- reactant complex of the gas-phase insertion WH2Cp2 + SiCl2 → WH(SiHCl2)Cp2, 2S+1 = 1: r²SCAN-D4//ωB97X-D3(BJ) (remark: not checked against measurements) H_rel (298 K, separated reactants as zero) -71.8 kJ/mol
- dehydrated amorphous SiO2 with 1.4 free OH groups per nm² and strained, exposed Si atoms, reaction Ge2H6 → Ge2H5* + H* (with the H going to the surface's O, opening one of the surface's Si-O bonds), A = 1.45 nm² per cell: optB88-vdW//r²SCAN+rVV10 (remark: r2SCAN+rVV10 missed its lab check on barriers; one patch of a glass that a learned potential made; the slab has a lower form) activation energy from the adsorbed state 1.39 eV, ETS relative to the separated reactants 0.71 eV
- clean germanium-terminated silicon (001) surface, 2×1, reaction C (adatom) + Ge (top layer) → C (top layer) + Ge (adatom) (incorporation of an adatom), A = 2.36 nm² per surface cell: rev-vdW-DF2//r²SCAN+rVV10 (remark: not checked against measurements; includes a rearrangement of the surface) incorporation energy (negative if favorable) -1.42 eV
- formation of Co(C2H5)I(CO)2(NO) from Co(CO)2(NO) and CH3CH2I by gas-phase oxidative addition: PBE0-D3(BJ)//ωB97X-D3(BJ) (remark: the same calculation in ωB97M-V missed its lab check on transition metals' reaction enthalpies; spin-contaminated; the path may end in a higher isomer of the product) 298 K reaction enthalpy -46.2 kJ/mol
- zinc-blende GaAs [F-43m], interstitial Cu, charge +1: DFT-HSE06 (remark: rough, as it relaxed to another structure than r2SCAN's; that move may be an artifact of one k-point) separation between the copper atom and each of its 4 nearest arsenic atoms 2.51 Å, k_stretch(Cu–As) for the 4 nearest As atoms 2.3 eV/Å², separation between the copper atom and each of its 6 nearest gallium atoms 2.88 Å, k_stretch(Cu–Ga) for the 6 nearest Ga atoms 0.8 eV/Å²
- the gas-phase reaction PCl2(OiPr) → PCl2 + OiPr: ωB97M-V//PBE0-D3(BJ) (remark: not checked against measurements) BDE at 298 K 376.4 kJ/mol, Gibbs free energy of reaction at 298 K and 1 bar 319 kJ/mol, Gibbs free energy of reaction at 500 K and 1 bar 279 kJ/mol, Gibbs free energy of reaction at 700 K and 1 bar 239 kJ/mol
- first intermediate in the aqueous cleavage of the Si-O bond of SiF3-OSi(CH3)3 (a cluster model of a silylated oxide or low-k film) by HF, 3 further explicit waters, etchant at 1 mol/L, associative path; at this point: adduct: ωB97M-V/SMD//B3LYP-D4 Si–O(leaving group) Wiberg bond index 0.69, q_IAO(central Si) 2.04 e, leaving-oxygen IAO charge -1.00 e
- Ge [Fd-3m], intrinsic stacking fault on (111), under 3% compressive strain along the plane's normal, counting the work against that constant stress: HSE06 on r²SCAN geometries (remark: not checked against measurements) planar fault energy 89.1 mJ/m²
- the aqueous oxidation of the Si-Si bond of Si(OSiH3)(SiH3)(OH)-SiH3 (a cluster model of silicon with oxygen) by peracetic acid, 3 further explicit waters, etchant at 1 mol/L, multistep oxidation: ωB97M-V/C-PCM//B3LYP-D4 (remark: this method missed its lab check; the change with temperature is unreliable) log10 of the per-bond transition state theory rate in s⁻¹ at 80 °C in 1 M etchant -2.0
- reaction RuFCl3(g) + e⁻ → RuFCl2⁺(g) + Cl(g) + 2e⁻: ωB97M-V//ωB97X-D3(BJ) (remark: not checked against measurements; a ground state's spin is unsure) 0 K thermochemical threshold energy 12.29 eV
- acac ligand loss from Al(acac)I* to form AlI* + acac* on the Al/Ni-terminated (110) surface of NiAl, acac: acetylacetonate: rev-vdW-DF2 (remark: this method missed its lab check) transition-state energy relative to the adsorbed reactant 1.07 eV
- the coincidence interface of tetragonal MoSi2(110) with Ti-terminated TiN(111), matched at 4:9 surface cells, rotated by 0.1°, TiN strained by 0.9% and 0.6%: DFT-PBEsol (remark: the same calculation in r2SCAN missed its lab check; an idealized interface; its electronic or magnetic state is unsure) work of adhesion (W_adh) 4.51 J/m2
- gaseous Hthd, name: 2,2,6,6-tetramethyl-3,5-heptanedione (enol): PBE0-D3(BJ)//ωB97X-D3(BJ) (remark: this method's mean absolute error is over its lab check's limit; more diffuse functions might bind the anion more; the ion is at best metastable; a dipole-bound anion wouldn't show in this basis) electron affinity (adiabatic) 0.10 eV
- amorphous InGaZnO4 bearing 6.9 OH groups per square nanometer, surface Ga atom (bonded to 4 O, and to N of the adsorbate; 0.8 Å below the adsorbate-free surface's top heavy atom) beside intact adsorbed Hf(NMe2)4, surface concentration Γ = 0.86 nm⁻²: PBEsol ΔSCF on r²SCAN+rVV10 geometries (remark: its lab check passed, but had no case like this; one small patch, and a learned potential made the glass; the surface is metastable, as it has a lower form; its calibration, in a metal, may not carry over) Ga 2p3/2 core-electron binding energy (CEBE) from the adsorbate-free substrate's vacuum level on a scale anchored to one measured line 1121.53 eV
- cyclo[C(C(CH3)2)CH(O)CHC(CH2)CHCH]* + O* → cyclo[C(C(CH2)(CH3))CH(O)CHC(CH2)CHCH]* + OH* on Ru(0001): harmonic transition-state theory on RPBE//rev-vdW-DF2 log10 of the forward rate constant in s⁻¹ at 200 °C, per site at unit coverages 2.7, log10 of the forward rate constant in s⁻¹ at 300 °C, per site at unit coverages 4.5, log10 of the forward rate constant in s⁻¹ at 400 °C, per site at unit coverages 5.8, log10(k_rev/s⁻¹) at 300 °C, per site at unit coverages 5.0
- an isolated pair of neutral Kr and Pd atoms, lowest electronic state found, spin-unrestricted: scalar-relativistic MP2 (remark: unlike r2SCAN's) 2M_S at R = 0.6 Å 2